{"formula": "cubic boron arsenide", "case": "H substitutional on As, with the pure elements as reservoirs", "xc": "r2SCAN with HSE06 band edges", "remark": "a lower state may be missing; not checked against measurements", "defect formation energy at mid-gap [eV]": 4.45, "preferred defect charge q with the electron chemical potential at mid-gap [e]": 0.00}
{"formula": "a shorted capacitor of tetragonal (P4mm) PbZr0.5Ti0.5O3 (001) between Al(001) electrodes", "case": "17 cation planes thick, ending in (Zr,Ti)O2, ordered alloy, fcc Al strained to fit the film, abrupt single-domain model", "xc": "PBEsol on r2SCAN+rVV10 geometries", "remark": "the same calculation in HSE06 missed its lab check; carriers spilled into the film in r2SCAN+rVV10, so barriers and fields reflect a pinned band edge, not the interface", "Schottky barrier for electrons ΦBn (P away from the contact) [eV]": -0.22, "electron barrier height for polarization directed toward the interface [eV]": 0.46, "hole Schottky barrier height with polarization pointing away from the interface [eV]": 2.60, "p-type Schottky barrier with polarisation pointing towards the interface [eV]": 1.92}
{"formula": "bare Mo(110) slab", "case": "MoO2Cl2 adsorbed on a full inhibitor layer of hexafluoroacetylacetone (enol) (bound by Hhfac → C5HO2F6* + ½ H2; 2.6 per nm²), less one molecule per cell,, 1.54 nm² cell", "xc": "transition-state theory on rev-vdW-DF2//r2SCAN+rVV10", "remark": "not checked against measurements; with estimated vibrations", "Arrhenius E_des for intact molecular desorption at 400 °C [eV]": 3.20, "250 °C rate constant for desorption as the intact molecule, as log10(k/s⁻¹)": -12.7, "400 °C rate constant for desorption as the intact molecule, as log10(k/s⁻¹)": -5.8, "550 °C rate constant for desorption as the intact molecule, as log10(k/s⁻¹)": -1.5}
{"formula": "reactant complex of the gas-phase reaction Al(CH3CH(CH3)O)(CH3)2 + cyclo[NHSiH2NHSiH2] → Al(cyclo[NSiH2NHSiH2])(CH3CH(CH3)O)(CH3) + CH4", "case": "singlet; second reactant: a molecular model of a silazane ring of two Si; surface modeled: silicon nitride", "xc": "PBE0-D3(BJ)//ωB97X-D3(BJ)", "remark": "not checked against measurements; a structure keeps a stray imaginary mode", "H(298 K) − ΣH(free reactants, 298 K) [kJ mol⁻¹]": -94.4}
{"formula": "HfSiO4", "sg": "I41/amd", "case": "F on O's site, charge 0, spin 1/2, about Cs symmetry, nucleus: O with 1 Si at 1.64 Å and 2 Hf at 2.10 to 2.29 Å, 2.85 Å from the atom with the most spin, mean of 2 alike", "xc": "DD-PBE0 on HSE06 geometries", "remark": "this charge is never the stable one", "¹⁷O Fermi contact term [MHz]": -47.3, "axial component of the ¹⁷O hyperfine tensor, (A∥ − A_iso)/2 [MHz]": -10.4, "Voronoi spin population of the atom [electrons]": 0.075}
{"formula": "Si(100)-(2×1), with one H on each dimer atom", "case": "band of the bend of SiH bonded to three Si (6 modes per cell) at the reacting site before the step Si-H* + Hf(NEtMe)4 → Si-Hf(NEtMe)3* + HNEtMe, 1.2 nm² cell", "xc": "r2SCAN+rVV10", "intensity-weighted band center in the harmonic approximation [cm^-1]": 618, "harmonic frequency of the deuterated isotopologue (D replacing H) [cm^-1]": 458}
{"formula": "the reaction Ti(N(CH3)2)4* + H* → Ti(N(CH3)2)3* + HN(CH3)2* on Si-terminated C54-TiSi2(111)", "xc": "harmonic transition-state theory on r2SCAN+rVV10//rev-vdW-DF2", "remark": "the same calculation in rev-vdW-DF2 missed its lab check on barriers; a lower path, on which other bonds change too, may exist; the barrier may be far too high, as the path may not begin at the reactant's lowest pose; only an estimate, as no saddle converged", "log10(kf/s⁻¹) at 200 °C, per site at unit coverages": 1.1, "log10(kf/s⁻¹) at 300 °C, per site at unit coverages": 3.5, "log10(kf/s⁻¹) at 400 °C, per site at unit coverages": 5.3, "common logarithm of the rate constant of the back reaction in s⁻¹ per site, at 300 °C and unit coverages": 2.2}
{"formula": "HfO2 in the tetragonal P42/nmc structure with Mg replacing 3.12% of the cations, charge-balanced by vacancies on 1.56% of the O sites", "case": "clamped to the polar phase's (001) plane at -3% biaxial strain, in its own lowest orientation, one quasi-random Hf31MgO63 cell", "xc": "r²SCAN", "remark": "not checked against measurements; the tetragonal cell is distorted, and is tetragonal only on average", "smallest pseudocubic lattice constant [Å]": 4.877, "intermediate pseudocubic lattice parameter [Å]": 5.082, "maximum pseudocubic lattice parameter [Å]": 5.253}
{"formula": "low-density amorphous InGaZnO4 (4.75 g/cm³)", "case": "H atom (of a hydroxyl; nearest O at 0.965 and 2.89 Å; its O has In at 2.13 Å (which has 5 O), In at 2.14 Å (6 O)) at interstitial H (charge +1; as a hydroxyl; nearest metals In at 2.6 Å, In at 2.7 Å, Zn at 3.0 Å, Zn at 3.6 Å and Zn at 3.8 Å)", "xc": "HSE06 on r2SCAN geometries", "remark": "such values missed their lab check, which had only other elements; a learned potential made the glass", "NQCC C_Q for ²H [MHz]": 0.309, "ηQ": 0.06}
{"formula": "ligand-transfer intermediate in the gas-phase reaction Ni(CH2CHCH2)2 + BH3 → NiH(CH2CHCH2) + BH2CH2CHCH2", "case": "singlet, with both the old and the new bonds", "xc": "ωB97X-D3(BJ)", "entropy minus the summed entropies of the isolated reactants, all at 1 bar and 298 K [J/(mol K)]": -146.4, "Ni–B bond length (additional bond between the reactants) [Å]": 2.15, "MBO of the extra Ni–B bond between the two reactants": 0.34, "Ni–H bond length (additional bond between the reactants) [Å]": 2.00, "MBO of the extra Ni–H bond between the two reactants": 0.13, "Hirshfeld charge of the first reactant fragment [e]": 0.25}
{"formula": "Al5Mo", "sg": "R-3c", "case": "0.2 at.% excess Mo", "xc": "r2SCAN + transition-state theory with r2SCAN vibrations", "remark": "this method missed its lab check on diffusion in compounds; a lower path may exist", "activation energy for net-transport (non-tracer) diffusion of Mo in the basal plane at 300 °C [eV]": 2.19, "common logarithm of the basal-plane net-transport diffusivity (not the tracer value) of molybdenum in cm²/s at 100 °C": -33.4, "common logarithm of the basal-plane net-transport diffusivity (not the tracer value) of molybdenum in cm²/s at 300 °C": -23.0, "common logarithm of the basal-plane net-transport diffusivity (not the tracer value) of molybdenum in cm²/s at 400 °C": -20.2, "D0 of Mo for net transport (not tracer), ⟂ c [cm²/s]": 0.0002, "activation volume for net-transport (non-tracer) diffusion of Mo in the basal plane [atomic volumes]": 0.78}
{"formula": "gaseous ZrCpH", "case": "name: (cyclopentadienyl)hydridozirconium", "xc": "ωB97M-V without VV10//ωB97X-D3(BJ)", "remark": "not checked against measurements", "average static electronic dipole polarizability [Å³]": 18.0}
{"formula": "bare rutile SnO2(110)", "case": "ordered monolayer of the thiol C4H10S (R-SH → RS* + H*, R = butyl, H* on a surface anion)", "xc": "r2SCAN+rVV10 on rev-vdW-DF2 geometries", "remark": "not checked against measurements; sensitive to the slab's thickness; a small difference, which magnifies errors", "differential reaction energy per molecule from 2.33 to 3.11 molecules/nm² (negative = favorable) [eV]": -1.6}
{"formula": "the gas-phase dissociation SiH3(SMe) → SiH2(SMe) + H", "xc": "PBE0-D3(BJ)//ωB97X-D3(BJ)", "remark": "not checked against measurements", "ΔE_diss(0 K) [eV]": 3.59}
{"formula": "dissociation of adsorbed CH3CH2CH into adsorbed CH3CH2C and an adsorbed H atom on Al-terminated γ-TiAl(110)", "xc": "optB88-vdW//rev-vdW-DF2", "remark": "the same calculation in rev-vdW-DF2 missed its lab check", "activation energy (Ea) relative to the adsorbed reactant state [eV]": 0.45}
{"formula": "monoclinic hafnium dioxide", "case": "O self-interstitial neighboring interstitial H, charge -1, atom: O with 3 Hf at 2.08 to 2.11 Å and 3 O at 2.29 to 2.61 Å, 2.3 Å from the defect", "xc": "HSE06 ΔSCF on r2SCAN geometries", "remark": "such values missed their lab check", "O 1s binding energy shift with respect to the corresponding site in the pristine bulk [eV]": -0.74, "O 1s binding energy minus its site-averaged value in the defect-free lattice [eV]": -1.00}
{"formula": "dissociation of adsorbed CH3CH2CH2CH3 into adsorbed CH3CH2CH2CH2 and H on the Al/Ni-terminated NiAl(110) surface", "xc": "RPBE//rev-vdW-DF2", "remark": "not checked against measurements", "energy of reaction with all species adsorbed separately [eV]": 1.18}
{"formula": "amorphous SiO2 with 4.1 OH per nm²", "case": "reaction O-H* + RuCp2 → O-Ru(C5H5)* + CpH (RuCp2 = bis(cyclopentadienyl)ruthenium) at a full inhibitor layer of butylphosphonic acid (bound by BuPO3H2 + OH* → PC4H10O3* + H2O; 3.4 per nm²), less one molecule per cell,, 1.45 nm² cell", "xc": "rev-vdW-DF2//r2SCAN+rVV10", "remark": "not checked against measurements; one patch of a glass that a learned potential made; the slab has a lower form", "final-state energy with products adsorbed, relative to reactants at infinite separation [eV]": 0.88}
{"formula": "Co adatom on a free-standing 1H-MoSe2 monolayer containing a single top-layer Se vacancy", "xc": "r2SCAN+rVV10", "remark": "not checked against measurements", "out-of-plane diffusion barrier across the sheet from the top side, from the landing site [eV]": 2.54, "Eb(bottom→top) through the sheet, referenced to the landing site [eV]": 0.99}
{"formula": "a proton bound to O at the 180° domain wall on (10-10) in wurtzite ZnO", "case": "the zigzag inversion boundary IDB*, charge +1, one defect per 101 Å² of wall, wall moving held flat", "xc": "LDA on r2SCAN+rVV10 geometries", "remark": "not checked against measurements; the defect partly reverses its neighbours; uncorrected for its images' field, which can attract the wall", "ΔE‡ of the domain-wall step through the defect, easier direction [eV]": 0.899, "energy barrier for the DW to step through the point defect, hard direction of motion [eV]": 1.358, "highest overall energy barrier for domain-wall motion past the defect in the easier direction [eV]": 1.999, "overall energy barrier for the domain wall to pass the defect, harder direction [eV]": 2.005}
{"formula": "(0001)-oriented α-Al2O3 with 2.9 HCl/nm² adsorbed on a previously adsorbate-free surface", "case": "removal of one surface atom as H2O(g), 1.37 nm² cell", "xc": "RPBE//r2SCAN+rVV10", "remark": "not checked against measurements; an upper bound", "lowest-energy removal cost among the sites examined, any ligands taken off the surface [eV]": 1.78}
{"formula": "amorphous oxide with a metal composition of In:Ga:Zn = 10:1:1", "case": "In atom (bonded to 6 O at 2.12 to 2.20 Å), defect-free, quenched sample 1", "xc": "r2SCAN with semicore states", "remark": "such values missed their lab check, which had only other elements; a learned potential made the glass", "¹¹⁵In nuclear quadrupole coupling constant (C_Q) [MHz]": 118}
{"formula": "Ti(NH2)(HI)I3* dissociation into Ti(NH2)I3* and HI* on the N/Ti-terminated TiN(100) surface", "xc": "optB88-vdW//rev-vdW-DF2", "remark": "the same calculation in rev-vdW-DF2 missed its lab check; a pose with a barely broken bond is lower; the path may rise further; only an estimate, as no saddle converged", "activation energy (Ea) relative to the adsorbed reactant state [eV]": 0.00}
{"formula": "amorphous In-Ga-Zn oxide (In:Ga:Zn = 4:1:1)", "case": "Ga atom (bonded to 4 O; 3.44 Å from the defect) at an O vacancy holding two H (charge 0; as two H on metals; the missing O was bonded to 3 In and 1 Ga; nearest metals In at 2.2 Å, In at 2.2 Å, In at 2.2 Å, Ga at 2.3 Å and In at 3.1 Å)", "xc": "r²SCAN", "remark": "such values missed their lab check; a learned potential made the glass; the sign means little, as η is near 1", "⁷¹Ga quadrupolar coupling constant C_Q [MHz]": 17.7, "ηQ": 0.92}
{"formula": "parallel bilayer of SnS2 on GaSe with its upper layer shifted 5/6 of the cell's long diagonal from AbbA AbC stacking", "case": "sites lettered from the bottom, anions in capitals, strained to a common lattice, AbbA BcA is at 1/3", "xc": "r2SCAN+rVV10", "remark": "not checked against measurements", "ΔE_stack (reference: AbbA BcA) [meV per unit cell]": 47.22, "spacing of the atomic planes bounding the van der Waals gap [Å]": 3.579, "potential step (top vacuum minus bottom vacuum) [mV]": -23.5}
{"formula": "cubic diamond (carbon)", "case": "H at a substitutional site, neutral, 1 unpaired electron, H relaxed off the site", "xc": "PBEsol (partly with r2SCAN force constants) + T-matrix and Boltzmann transport", "remark": "the same calculation in r2SCAN missed its lab check; leaves out scattering by the defect's spin or reorientation; from a small supercell, whose images affect the defect strongly", "defect concentration for a 10% reduction in lattice thermal conductivity at 300 K [cm⁻³]": 1.4e+18, "defect concentration for a 50% reduction in lattice thermal conductivity at 300 K [cm⁻³]": 1.8e+19}
{"formula": "zincblende zinc telluride", "case": "interstitial Co", "xc": "r2SCAN+rVV10 with HSE06 band edges", "remark": "a lower state may be missing; spin-orbit coupling matters here, and is left out; less sure for a partly filled d or f shell", "(+/0) charge transition level above the VBM [eV]": 1.79, "(+/0) charge transition level below the CBM [eV]": 0.54}
{"formula": "CH2OH* on Si-terminated TaSi2(10-12)", "xc": "r2SCAN+rVV10//rev-vdW-DF2", "remark": "the same calculation in rev-vdW-DF2 missed its lab check", "ΔE_form with CH4, H2O and H2 gases as the energy reference [eV]": 0.61}
{"formula": "cubic iridium", "sg": "Fm-3m", "case": "unsupported (100) film with a thickness of 3.08 nm, made, 16 atomic layers, 300 K, current along [011]", "xc": "PBEsol on rescaled r2SCAN geometries", "remark": "not checked against measurements", "ballistic electrical conductance per unit transverse length [G₀/nm]": 66.7, "Sharvin conductance per unit cross section GSh/A [×10¹⁵ S/m²]": 1.69, "(G_bal/A)/(G_bal/A)_bulk": 0.825, "conductivity relative to bulk at the same constant relaxation time": 0.700}
{"formula": "AlN(10-10) surface with one NH2 bonded to each topmost Al atom and one H to each topmost N atom", "case": "reaction N-AlEt2* + H → N-AlEt(CH2CH2)* + H2 (hydrogen abstraction by a radical; following N-H* + AlEt3 → N-AlEt2* + C2H6; the grafted Al is bonded to one N and one NH2 of the surface), 0.93 nm² cell", "xc": "HSE06-D3(BJ)//r2SCAN+rVV10", "remark": "not checked against measurements; no other adsorption site was searched", "reactant adsorption energy (negative if bound) [eV]": 0.06}
{"formula": "cubic indium sesquioxide", "case": "interstitial F neighboring a Ge substitutional on In, charge +1, spin 1/2, on the In site with 6 O at a mean 2.18 Å, about C1 symmetry, nucleus: F with 2 In at 2.10 to 2.14 Å and 1 O at 2.34 Å, part of the defect, 2.34 Å from the atom with the most spin", "xc": "HSE06", "remark": "a lower, rearranged state exists", "Voronoi spin population of the atom [electrons]": 0.047, "s-projected spin magnetization within the atom's PAW sphere [electrons]": 0.001, "p contribution to the site's PAW-sphere spin magnetisation [electrons]": 0.046}
{"formula": "Rh(CH2CHCH2)2(CH2CHCH)(ads) → Rh(CH2CHCH2)2(ads) + CH2CHCH(ads) on Rh(211)", "xc": "harmonic transition-state theory on optB88-vdW//rev-vdW-DF2", "remark": "the same calculation in rev-vdW-DF2 missed its lab check on barriers; the saddle is mainly another motion than the bond's breaking", "log10(k1/s⁻¹), forward step, T = 200 °C": 11.6, "log10(k1/s⁻¹), forward step, T = 300 °C": 11.9, "log10(k1/s⁻¹), forward step, T = 400 °C": 12.0, "common logarithm of the rate constant of the back reaction in s⁻¹ per site, at 300 °C and unit coverages": 7.1}